{"compound": "gas-phase dissociative electron attachment e⁻ + CF3CHFCHF2 → CHF2CHF⁻ (as loosely held pieces) + CF3", "system": "parent molecule: 1,1,1,2,3,3-hexafluoropropane", "method": "r2SCAN-D4//ωB97X-D3(BJ)", "remark": "not checked against measurements", "0 K thermochemical limit for the reaction [eV]": 2.01}
{"compound": "4H-SiC(0001), with one H on each top Si atom, after adsorbing 4.1 HF per nm²", "system": "surface area of 0.98 nm² per cell", "method": "r2SCAN+rVV10", "remark": "a rebuilt layer, which a real surface needn't reach; from a provisional projection; on the hexagonally stacked one of this polytype's two terraces", "mean ICOHP of the intact Si–C back bonds before modification, for surface Si bonded to 1 H of the added atoms [eV]": -7.09, "avg. ICOHP (Si–C back bonds, intact), after modification, surface Si bound to 1 added H [eV]": -7.03}
{"compound": "short-circuited Mo(110)/Hf0.5Zr0.5O2(001)/Mo(110) capacitor with a polar Pca2_1 film", "system": "8 cation planes thick, ordered alloy, bcc Mo strained to fit the film, abrupt single-domain model, polarization counted from cubic fluorite, with 1/6 O added for each outermost cation at its top interface, at the top electrode", "method": "TASK on r2SCAN+rVV10 geometries", "remark": "the same calculation in r2SCAN+rVV10 missed its lab check; includes any change in the interface's bonding", "Δφ_Bn on switching P from pointing toward the electrode to pointing away from it [eV]": -0.08}
{"compound": "ZrN", "space_group": "Fm-3m", "system": "Ti migration by the vacancy mechanism, on Zr's site, paired with a vacancy of Zr, rich limits set by the pure elements or spontaneous vacancies, ignoring other compounds", "method": "optB86b-vdW on r2SCAN geometries", "remark": "the same calculation in r2SCAN missed its lab check; diffusion in real samples may be far faster", "diffusion activation energy at the equilibrium vacancy concentration under Zr-rich conditions [eV]": 6.76, "diffusion activation energy at the equilibrium vacancy concentration under N-rich conditions [eV]": 3.94}
{"compound": "AlCl3 adsorbed on hydroxylated hexagonal La2O3(0001), with 10.0 OH per nm²", "system": "coverage 0.83 per nm², intact", "method": "rev-vdW-DF2//r2SCAN+rVV10", "remark": "not checked against measurements; partly dissociated, with a bond stretched by over 18%; one of several forms of this termination; the surface is metastable, as it has a lower form; a bond of the surface opens", "adsorption energy relative to ½ Al2Cl6 [eV]": -2.97}
{"compound": "wurtzite aluminum nitride", "system": "hydrogen interstitial, net spin moment: 0 μB for charge +1, 1 μB for charge 0, metastable defect configuration for charge 0", "method": "DD-r2SCAN", "remark": "one charge is never the lowest (negative U); such barriers missed their lab check, and real ones can be far lower", "ΔE_b for hole capture, q = 0 (classical, from potential energy curves along the configuration coordinate) [eV]": 2.37}
{"compound": "gas-phase reaction Si(OEt)4 + H2O → Si(OH)(OEt)3 + EtOH", "method": "transition-state theory on PBE0-D3(BJ)", "remark": "not checked against measurements; the barrier from the reactants' complex may be much higher", "log10 of the pseudo-first-order rate coefficient (s⁻¹) at 200 °C under 100 Pa of the co-reactant": -7.7, "log10 of the pseudo-first-order rate coefficient (s⁻¹) at 300 °C under 100 Pa of the co-reactant": -6.0, "log10 of the pseudo-first-order rate coefficient (s⁻¹) at 400 °C under 100 Pa of the co-reactant": -4.8}
{"compound": "α-Al2O3", "space_group": "R-3c", "system": "C on Al's site next to interstitial O, charge +2, spin 1/2, about C1 symmetry, nucleus: Al with 6 O at 1.82 to 2.00 Å, 1.92 Å from the atom with the most spin", "method": "r2SCAN on HSE06 geometries", "site spin magnetisation (Voronoi-cell integration) [electrons]": -0.006}
{"compound": "orthorhombic HfSi2 (hafnium disilicide)", "space_group": "Cmcm", "system": "hop of a host Hf atom into an adjacent Hf vacancy, 3.66 Å hop along (-1, 0, 0) in fractional coordinates", "method": "PBEsol + a wind-force scattering model", "remark": "the same calculation in r2SCAN missed its lab check; another atom leaves its site on the way; its sign is often wrong in transition metals", "electron-wind coefficient K = Z*_wind ρ for current along the jump (negative for a push along the electron flow) [μΩ·cm]": -238}
{"compound": "monoclinic HfO2", "space_group": "P21/c", "system": "In on Hf's site, charge -1, no free-carrier scattering, averaged over directions", "method": "PBEsol (partly with r2SCAN force constants) + T-matrix and Boltzmann transport", "remark": "the same calculation in r2SCAN missed its lab check on dopants that give free carriers; the defect's scattering is probably a little low; the host's anharmonic force constants fit less well than usual", "concentration of defects at which the phonon thermal conductivity at room temperature falls by 10% [per cm³]": 2.1e+20}
{"compound": "the reaction Mo(NO)* → Mo* + NO* on Mo(110)", "method": "rev-vdW-DF2", "remark": "this method puts whole depositions too far uphill; a ligand is bound by another atom than usual", "reaction energy with each species adsorbed separately [eV]": 0.01}
{"compound": "amorphous InGaZnO4 of low density (5.24 g/cm³)", "system": "O atom (bonded to 3 In and 1 Ga at 1.93 to 2.33 Å), defect-free, quenched sample 5", "method": "r²SCAN", "remark": "such values missed their lab check; a learned potential made the glass", "¹⁷O quadrupole coupling C_Q (eQV_zz/h) [MHz]": -2.30, "η_Q": 0.55}